DFT results

[DFT-r2SCAN] non-crystalline In-Ga oxide of metal composition In:Ga = 3:1, O atom (bonded to 2 In and 2 Ga at 1.98 to 2.24 Å), melt-quench model no. 7, without defects (remark: such values missed their lab check; a learned potential made the glass): ¹⁷O NMR quadrupolar coupling parameter C_Q = -2.63 MHz, quadrupole asymmetry parameter η = 0.72
[LAK on r2SCAN geometries] amorphous In-Ga-Zn oxide (In:Ga:Zn = 4:2:3), O atom (bonded to 1 In and 3 Zn; 3.74 Å from the defect) at an O vacancy with one H 3.7 Å away (charge -1; as H on metal; the missing O was bonded to 1 In, 1 Ga and 2 Zn; the metals nearest to the vacant site are Zn at 1.6 Å, In at 2.0 Å, In at 2.2 Å, Zn at 2.3 Å and Ga at 3.0 Å) (remark: such values missed their lab check; a learned potential made the glass; it may ionize in a larger cell; metals trap two of the electrons, and in HSE06 such forms are almost never as stable as charge +1): ¹⁷O NMR quadrupolar coupling parameter C_Q = -3.13 MHz
[HSE06 on r2SCAN geometries] non-crystalline In-Ga oxide of metal composition In:Ga = 1:2, O atom (bonded to 2 In and 1 Ga; 3.45 Å from the defect) at an O vacancy with one H 2.3 Å away (charge -1; as H on metal; the missing O was bonded to 1 In and 3 Ga; the metals nearest to the vacant site are Ga at 1.6 Å, Ga at 1.7 Å, Ga at 2.3 Å, In at 2.7 Å and Ga at 3.3 Å) (remark: such values missed their lab check; a learned potential made the glass; metals trap two of the electrons, and in HSE06 such forms are almost never as stable as charge +1; the sign means little, as η is near 1): ¹⁷O NMR quadrupolar coupling parameter C_Q = -4.37 MHz
[HSE06 on r2SCAN geometries] non-crystalline In-Ga oxide of metal composition In:Ga = 1:1, O atom (bonded to 2 In and 2 Ga at 1.84 to 2.57 Å), melt-quench model no. 8, without defects (remark: such values missed their lab check; a learned potential made the glass): ¹⁷O NMR quadrupolar coupling parameter C_Q = 3.87 MHz
[LAK on r2SCAN geometries] non-crystalline Ga-Zn oxide of metal composition Ga:Zn = 1:1, O atom (bonded to 3 Ga; 2.75 Å from the defect) at interstitial H (charge -1; as H on metal; nearest metals Ga at 1.5 Å, Zn at 2.8 Å, Zn at 2.9 Å, Ga at 3.1 Å and Ga at 3.2 Å) (remark: such values missed their lab check; a learned potential made the glass; usually not the lowest form at this charge): ¹⁷O NMR quadrupolar coupling parameter C_Q = 5.60 MHz
[HSE06 on r2SCAN geometries] non-crystalline In–Ga–Zn oxide with [In]:[Ga]:[Zn] = 4:1:1, O atom (bonded to 3 In at 2.00 to 2.09 Å), melt-quench model no. 6, without defects (remark: such values missed their lab check; a learned potential made the glass): ¹⁷O NMR quadrupolar coupling parameter C_Q = 4.45 MHz
[LAK on r2SCAN geometries] non-crystalline Ga-Zn oxide of metal composition Ga:Zn = 2:1, O atom (bonded to 3 Ga; 2.99 Å from the defect) at an O vacancy (charge 0; the missing O was bonded to 2 Ga and 1 Zn; nearest metals Ga at 1.4 Å, Ga at 1.7 Å, Zn at 2.1 Å, Ga at 3.5 Å and Ga at 3.8 Å) (remark: such values missed their lab check; a learned potential made the glass): ¹⁷O NMR quadrupolar coupling parameter C_Q = 4.37 MHz
[LAK on r2SCAN geometries] amorphous In-Ga oxide (In:Ga = 2:1), O atom (bonded to 4 In; 3.40 Å from the defect) at an O vacancy (charge +2; the missing O was bonded to 1 In and 2 Ga; nearest metals Ga at 2.6 Å, In at 2.7 Å, In at 2.9 Å, Ga at 2.9 Å and Ga at 3.5 Å) (remark: such values missed their lab check; a learned potential made the glass; includes a lasting rearrangement of the glass): ¹⁷O NMR quadrupolar coupling parameter C_Q = 2.73 MHz